Simulation summary

## tetragonal Pd6 Pt1 Zr1 [#123]
DFT (r2SCAN) results
reflectance at a wavelength of 450 nm: 60 %
reflectance at a wavelength of 550 nm: 63 %
reflectance at a wavelength of 633 nm: 58 %
reflectance at a wavelength of 650 nm: 57 %

## Sc5IrPt4 [P4/mmm]
DFT (r2SCAN) results
reflectance at a wavelength of 450 nm: 18 %
reflectance at a wavelength of 550 nm: 55 %
reflectance at a wavelength of 633 nm: 65 %
reflectance at a wavelength of 650 nm: 66 %

## orthorhombic P4 Pt1 Sr3 [#71]
DFT (r2SCAN) results
reflectance at a wavelength of 450 nm: 32 %
reflectance at a wavelength of 550 nm: 34 %
reflectance at a wavelength of 633 nm: 37 %
reflectance at a wavelength of 650 nm: 36 %

## cubic Au1 In1 Y1 Zn1 [#216]
DFT (r2SCAN) results
reflectance at a wavelength of 450 nm: 60 %
reflectance at a wavelength of 550 nm: 62 %
reflectance at a wavelength of 633 nm: 70 %
reflectance at a wavelength of 650 nm: 72 %

## monoclinic Ag2 Al1 Ga8 [#12]
DFT (r2SCAN) results
reflectance at a wavelength of 450 nm: 76 %
reflectance at a wavelength of 550 nm: 73 %
reflectance at a wavelength of 633 nm: 72 %
reflectance at a wavelength of 650 nm: 72 %

## La3Cu2Zn2P4 [P-3m1]
DFT (r2SCAN) results
reflectance at a wavelength of 450 nm: 37 %
reflectance at a wavelength of 550 nm: 37 %
reflectance at a wavelength of 633 nm: 40 %
reflectance at a wavelength of 650 nm: 40 %

## monoclinic Ag5 Au7 [#12]
DFT (r2SCAN) results
reflectance at a wavelength of 450 nm: 39 %
reflectance at a wavelength of 550 nm: 86 %
reflectance at a wavelength of 633 nm: 93 %
reflectance at a wavelength of 650 nm: 93 %

## Pt8Ga2Sb [C2/m]
DFT (r2SCAN) results
reflectance at a wavelength of 450 nm: 51 %
reflectance at a wavelength of 550 nm: 55 %
reflectance at a wavelength of 633 nm: 58 %
reflectance at a wavelength of 650 nm: 59 %